Calculated properties

ordered K0.5Na0.5FeBr4 (space group P-3, #147) by r2SCAN+U+rVV10 → mean Fe spin magnetic moment including the spin polarization it induces 5 μB
In2CuGeO6 (space group P1, #1) by r2SCAN+U → mean Cu spin magnetic moment including the spin polarization it induces 1 μB
CrCoNaF6 (space group P-31c, #163) by r2SCAN+U → mean Co spin magnetic moment including the spin polarization it induces 3 μB, mean Cr spin magnetic moment including the spin polarization it induces 3 μB
Cu2YGdO2Te2 (space group P4mm, #99) by DFT (r2SCAN) → mean Gd spin magnetic moment including the spin polarization it induces 7 μB